Calculated properties

crystal	symmetry	theory	formation enthalpy [eV per atom]
Sr3YMg4	P4/mmm	r2SCAN meta-GGA	0.0
CsSr2Br5	Immm	r2SCAN+rVV10	-2.3
Ti₄₅Se₁₆	C2/m, monoclinic	r2SCAN meta-GGA	-0.7
Mg₃Pd₁₃	Amm2, orthorhombic	r2SCAN meta-GGA	-0.4
Pd8GaSe2	P-1	r2SCAN meta-GGA	-0.3
K2VTe3	P-1	r2SCAN+rVV10	-0.8
Co₃Ga₂	P4/mmm, tetragonal	r2SCAN meta-GGA	-0.1
Sc6RuSn2	P-62m	r2SCAN meta-GGA	-0.6
ScZrMo₄	F4̄3m, cubic	r2SCAN meta-GGA	-0.1
Ta₈Al₇	P4₂/mnm, tetragonal	r2SCAN meta-GGA	-0.2
AcOsH₅	Cmcm, orthorhombic	r2SCAN meta-GGA	-0.5
La3Ag4In7	C2/m	r2SCAN meta-GGA	-0.5
TaNi₅Al₄	P4/mmm, tetragonal	r2SCAN meta-GGA	-0.6
KNOF2	Pnma	r2SCAN meta-GGA	-1.5
CoNi₂B	Cmcm, orthorhombic	r2SCAN meta-GGA	-0.1
C₁₈H₁₆CoN₁₄O₂	P1̄, triclinic	r2SCAN+rVV10	0.0
C₈H₅F₃O₂	P2₁/c, monoclinic	r2SCAN+rVV10	-0.6
Li₄Ce₃Ge₄	Immm, orthorhombic	r2SCAN meta-GGA	-0.7
ordered AgI₀.₇₅Br₀.₂₅	I4̄2m, tetragonal	r2SCAN+rVV10	-0.3
Gd₂MoO₆	I4₁/acd, tetragonal	r2SCAN meta-GGA	-3.1
Nb3SI3Br4	P3m1	r2SCAN+rVV10	-1.0
TiFeGa	P6̄2m, hexagonal	r2SCAN meta-GGA	-0.3
Mn₂Ni₃Rh₃	Pmmm, orthorhombic	r2SCAN meta-GGA	-0.2
Pb₂YPaS₆	R3, rhombohedral	r2SCAN+rVV10	-1.5